With r²SCAN+rVV10, we obtain for TlRbSe5 (Cm, No. 8) a formation enthalpy of -0.4 eV/atom.
With r2SCAN meta-GGA, we obtain for GaNiCe (P-62m, No. 189) a formation enthalpy of -0.6 eV/atom.